{"compound": "orthorhombic Rb2Au2Se3S", "space_group": "Amm2", "method": "r²SCAN", "mean distance from Se to its 2 nearest neighbours [Å]": 2.484}
{"compound": "orthorhombic Hf2N2S", "space_group": "Immm", "method": "PET-MAD-S 1.6 (machine-learned potential)", "formation energy [eV/atom]": -1.98}
{"compound": "orthorhombic MgGa2SnN4", "space_group": "Pmm2", "method": "HSE12", "calculated band gap [eV]": 2.06}
{"compound": "orthorhombic ordered Ta1.5Nb0.5Ni", "space_group": "Amm2", "method": "MACE-MPA-0 (machine-learned potential)", "elastic Debye temperature [K]": 209.9}